Within PBEsol, (011) twin-boundary diffusion of interstitial F in MnP-type NiSi (remark: not checked against measurements; some host atoms leave their sites in the lowest form; a path might leave an antisite behind) is found to have a lowest activation energy for migration along the boundary minus that in the bulk of 0.23 eV and a migration barrier in the easiest direction minus the bulk's, plus the segregation energy of -0.40 eV.